Compound	Space group	Case	Method	Remark	Result
trigonal ZrMn₂O₆	P3̄1m, #162	under an applied pressure of 2.5 GPa	HSE06	not the ground state	lattice constant a 4.823 Å; lattice parameter c 4.535 Å; theoretical density 5.400 g/cm3; mean NN distance 1.897 Å; shortest bond length from Mn to its first coordination sphere 1.871 Å; distance from manganese to the furthest atom in its first coordination sphere 1.871 Å
tetragonal LaRu₂Si₂N	I4/mmm, #139	-	r²SCAN	-	lattice constant a 4.107 Å; lattice parameter c 11.40 Å; theoretical density 7.100 g/cm3; mean NN distance 2.131 Å
Ge7Si	Cm	-	r²SCAN	-	lattice constant a 13.23 Å; unit cell dimension b 3.989 Å; lattice parameter c 6.909 Å; theoretical density 4.963 g/cm3; mean NN distance 2.429 Å; β (conventional cell) 100.0 degrees
rhombohedral InSbSnS	R3m, #160	-	r²SCAN	-	lattice constant a 4.798 Å; lattice parameter c 18.59 Å; theoretical density 5.206 g/cm3; mean NN distance 2.692 Å
orthorhombic InAl₃P₄	Amm2, #38	under an applied pressure of 1.5 GPa	r²SCAN	-	lattice constant a 3.921 Å; unit cell dimension b 7.846 Å; lattice parameter c 11.09 Å; theoretical density 3.113 g/cm3; mean NN distance 2.373 Å; shortest bond length from In to its first coordination sphere 2.484 Å
hexagonal CaSb	P6₃/mmc, #194	-	PBEsol	-	lattice constant a 4.770 Å; lattice parameter c 6.403 Å; theoretical density 4.260 g/cm3; mean NN distance 3.185 Å
orthorhombic Zr₂SeS	Imma, #74	-	PBEsol	-	lattice constant a 5.082 Å; unit cell dimension b 5.084 Å; lattice parameter c 11.45 Å; theoretical density 6.590 g/cm3; mean NN distance 2.643 Å
rhombohedral Be₃ZnS₂Se₂	R3m, #160	biaxially strained by -3% in the (0001) plane	r²SCAN	-	lattice constant a 3.527 Å; lattice parameter c 36.36 Å; theoretical density 3.999 g/cm3; mean NN distance 2.160 Å; shortest bond length from Be to its first coordination sphere 2.095 Å; distance from beryllium to the furthest atom in its first coordination sphere 2.217 Å